DFT results

compound	space group	case	method	remark	result
CH3* + O* -> CH2* + OH* on W (110)	-	-	rev-vdW-DF2	this method missed its lab check	ΔE‡ from the separately adsorbed reactants 1.40 eV
diamond-cubic Ge	-	Pd(Ge) defect, neutral, 1e20 defects/cm³	r2SCAN + T-matrix and Boltzmann transport	this method missed its lab check; the change in the bonds probably reaches beyond the atoms calculated; rough, as its electronic state depends on the k-points; rough, as an atom is too loosely held to be harmonic; rough, as its distortion may be an artifact of one k-point	⟨τph-def⁻¹⟩ at 0.5 THz (IFC perturbation only) 15 ns⁻¹; ⟨τph-def⁻¹⟩ at 1 THz (IFC perturbation only) 320 ns⁻¹; ⟨τph-def⁻¹⟩ at 1.5 THz (IFC perturbation only) 37 ns⁻¹; ⟨τph-def⁻¹⟩ at 2 THz (IFC perturbation only) 55 ns⁻¹; ⟨τph-def⁻¹⟩ at 3 THz (IFC perturbation only) 78 ns⁻¹; ⟨τph-def⁻¹⟩ at 4 THz (IFC perturbation only) 15 ns⁻¹
wurtzite-type AlN with magnesium substituted on 33.3% and tantalum on 16.7% of the cation sites	-	stress-free, one quasi-random Al24Mg16Ta8N48 cell	DFT-PBEsol	not checked against measurements	lattice parameter a 3.292 Å; lattice constant c 4.968 Å
the gas-phase reaction SnCl2(PMe3) → SnCl2 + PMe3	-	-	PBE0-D3(BJ)	not checked against measurements	reaction enthalpy for bond cleavage at 298 K 115.6 kJ/mol; ΔrS(298 K, 1 bar) 154 J/(mol K)
MoSi2	#139	C11b structure, under a constant hydrostatic pressure of 8 GPa, in tension along [100], other stresses relaxed, stress and strain counted from the hydrostatic state	RPBE	-	true stress at 1% elongation 3.73 GPa; true stress at 2.5% elongation 9.02 GPa; true stress at 5% elongation 17.1 GPa; true stress at 7.5% elongation 24.1 GPa; true stress at 10% elongation 30.0 GPa; true stress at 12.5% elongation 34.9 GPa
bare Mo(110) slab	-	reaction Mo(MeCp)(CO)2(NO) → Mo(MeCp)(CO)2(NO)* (between the inhibitors; Mo(MeCp)(CO)2(NO) = dicarbonyl(methylcyclopentadienyl)(nitrosyl)molybdenum) at a full inhibitor layer of butanethiol (bound by BuSH → C4H9S* + ½ H2; 5.9 per nm²), less one molecule per cell,, 1.54 nm² cell	r2SCAN+rVV10	not checked against measurements; the inhibitors move aside, over an unknown barrier; the top may be a constrained point on the way into the layer	transition-state energy referenced to the reactants at infinite separation 0.41 eV; reaction barrier from the adsorbed state 1.02 eV
NiSi2	Fm-3m	free-standing 3.11 nm thick (111) film, 30 atomic layers, both faces Si-terminated and cut 0.78 Å above the next Ni layer, 300 K, current along [1-21]	PBEsol on rescaled r2SCAN geometries	not checked against measurements	width-normalized ballistic conductance at ΔEF = -0.2 eV 17.8 G₀/nm; width-normalized ballistic conductance at ΔEF = -0.1 eV 18.9 G₀/nm; width-normalized ballistic conductance at ΔEF = +0.1 eV 20.6 G₀/nm; width-normalized ballistic conductance at ΔEF = +0.2 eV 22.9 G₀/nm
electron ionization of gaseous IrH(CO)4 with neutral loss of IrH(CO)3 to leave CO⁺ and 2 free electrons	-	-	PBE0-D3(BJ)//ωB97X-D3(BJ)	not checked against measurements	thermodynamic threshold energy at 0 K 15.31 eV
a-HfO2 (6.7 OH/nm²)	-	reaction [C2H5O]* + HfCl4 → Cl* + [C2H5O]HfCl3 at a full inhibitor layer of ethanol (bound by EtOH + OH* → C2H5O* + H2O; 5.9 per nm²), 1.19 nm² cell	HSE06-D3(BJ)//r2SCAN+rVV10	not checked against measurements; from a constrained structure, not a true saddle; one patch of a glass that a learned potential made; the top may be a constrained point on the way into the layer	transition-state energy referenced to the reactants at infinite separation -0.29 eV
β-Si3N4	-	(V(N) + Ge(Si)) complex, on the N site with 3 Si neighbours at a mean 1.73 Å, net spin 0 μB at charge +1 and 1 μB at charge 0, in a metastable form at charge +1	HISS	such values missed their lab check	emission FWHM at 0 K for electron capture in charge state +1 0.65 eV; PL band width W(0 K) for hole capture by the 0 state 0.54 eV
Al	#225	decohesion at a (111) layer of tantalum atoms substituting for aluminum, 3.63 Ta per nm² or 1 per 4 primitive cells of the plane, neutral cell, cut between atomic planes 2.30 Å apart	PBEsol on rescaled r2SCAN geometries	the same calculation in r2SCAN missed its lab check	E_seg per Ta atom (bulk → relaxed cleavage surface, negative values weaken cohesion) 0.53 eV; relative change in relaxed work of separation with respect to the pure crystal 15.5 %
InGaZnO4 in the amorphous phase	-	In atom (bonded to 5 O at 2.05 to 2.19 Å), defect-free, quenched sample 3	DFT (r2SCAN)	such values missed their lab check, which had only other elements; a learned potential made the glass; the sign means little, as η is near 1	indium-115 quadrupolar coupling C_Q 115 MHz; quadrupole asymmetry parameter η 0.93
reaction Co(tmeda)* → Co(CH3N(CH2)CH2CH2N(CH3)CH3)* + H* on Si-terminated CoSi2(111)	-	tmeda: tetramethylethylenediamine	RPBE//rev-vdW-DF2	-	activation energy from the adsorbed reactant 1.09 eV
an isolated pair of neutral Br and I atoms	-	lowest electronic state found, classical scattering by the repulsive part of the potential, by centre-of-mass energy	scalar-relativistic ωB97M-V	not checked against measurements	transport cross section at 100 eV 5.36 Å²; transport cross section at 300 eV 3.31 Å²; transport cross section at 1000 eV 1.81 Å²; transport cross section at 3000 eV 0.944 Å²
interstitial H in a stack of orthorhombic Hf0.5Zr0.5O2 between TiN(111) electrodes	-	1.8 Å from the electrode's outer plane at interface 2, 6.3×10¹³ per cm²	LAK	one site in one model; the oxide holds a little charge at the Fermi level; only its sign was checked against measurements	change in n-type Schottky barrier height, ΔSBH_n (positive with rising EWF) 0.04 eV
Sn-substituted rutile TiO2 (1 Sn_Ti per 8-f.u. cell)	-	(110) film clamped to the lattice of SnO2, space group Cm	DD-PBE0 on r2SCAN+rVV10 geometries	not checked against measurements	computed VBM–CBM gap 3.39 eV
gas-phase ion-pair formation e⁻ + ScH(vinyl)2 → ScH(vinyl)⁺ + C2H3⁻ + e⁻	-	-	PBE0-D3(BJ)//ωB97X-D3(BJ)	not checked against measurements	thermodynamic threshold energy at 0 K 8.98 eV
low quartz (SiO2)	-	(V(O) + As(Si)) complex, net spin 0 μB at charge +1 and 1 μB at charge 0, in a metastable form at charge +1	HISS	other motions may carry the capture; such barriers missed their lab check, and real ones can be far lower	activation barrier for capture of an electron at charge +1, Marcus model 0.26 eV
bare Ru(0001) slab	-	AlCl3 adsorbed on a full inhibitor layer of aniline (bound by aniline → C6H6N* + ½ H2; 1.9 per nm²), 1.57 nm² cell	transition-state theory on r2SCAN+rVV10	not checked against measurements; with estimated vibrations	Arrhenius E_des for intact molecular desorption at 250 °C 2.66 eV; log10 of the desorption prefactor of the molecularly adsorbed species in s⁻¹ at 250 °C 17.1; log10 of the rate constant for non-dissociative desorption in s⁻¹ at 150 °C -14.6; log10 of the rate constant for non-dissociative desorption in s⁻¹ at 250 °C -8.5; log10 of the rate constant for non-dissociative desorption in s⁻¹ at 350 °C -4.4
F_i in a-Ga2O3	-	charge -1, as a fluoride ion, with F bonded to Ga at 1.86 Å, Ga at 2.23 Å	DFT (r2SCAN)	a learned potential made the glass	maximum harmonic wavenumber ν̃_max of the defect atoms, host held fixed 478 cm⁻¹; Bader partial charge on that fluorine -0.80 e
gaseous Zr(allyl)Cl3⁺	-	doublet, cation of: (allyl)trichlorozirconium	ωB97X-D3(BJ)	-	Hirshfeld charge q(Zr) 0.71 e; Hirshfeld charge on the C3H5 (allyl) ligand 0.51 e; Hirshfeld charge q(Cl) per atom -0.07 e; Hirshfeld spin density on Zr 0.10; Hirshfeld spin population on the allyl ligand 0.82; lowest integrated spin density on a single Cl atom (Hirshfeld partitioning) 0.00
non-crystalline In–Ga–Zn oxide with [In]:[Ga]:[Zn] = 3:1:1	-	H atom (neighbours Ga at 1.59 Å (which has 3 O), In at 2.15 Å (5 O); nearest O at 2.57 and 2.73 Å) at an O vacancy holding one H (charge -1; as H on metal; the missing O was bonded to 2 In and 1 Ga; nearest metals Ga at 1.9 Å, In at 2.2 Å, In at 2.5 Å, In at 3.5 Å and In at 3.7 Å)	HSE06 on r2SCAN geometries	such values missed their lab check, which had only other elements; a learned potential made the glass; it may ionize in a larger cell; metals trap two of the electrons, and in HSE06 such forms are almost never as stable as charge +1	²H quadrupole coupling C_Q (eQV_zz/h) 0.083 MHz; quadrupole asymmetry parameter η 0.08
polar orthorhombic (Pca21) ZrO2 with Y on 6.25% of the cation sites and Nb on 6.25% of the cation sites	-	(001) film at -2% biaxial strain, one quasi-random Zr28Y2Nb2O64 cell	r2SCAN+rVV10	-	ECN of Y 6.8; average bond length of Y 2.242 Å; ECN of Zr 6.7; average bond length of Zr 2.131 Å; ECN of Nb 6.6; average bond length of Nb 2.035 Å
C2H4* → 2 CH2* on Al/Ni-terminated NiAl(110)	-	-	harmonic transition-state theory on RPBE//rev-vdW-DF2	-	log10 of the site-normalized backward rate constant in s⁻¹ at unit coverages, 300 °C 11.0; log10 of the fraction of gas-phase collisions with the surface that lead to reaction at 300 °C -17.2